NbIrIn in No. 189 by r²SCAN → computed energy band gap 0.00 eV
CaAsO2Cl in No. 11 by HSE06 → computed energy band gap 4.79 eV
Y3Sc3CuTe2 in P-62m by r²SCAN → formation energy -0.76 eV atom⁻¹
Ba4YSn3O12 in No. 229 by r²SCAN → DOS(E_F) 0.37 per eV per atom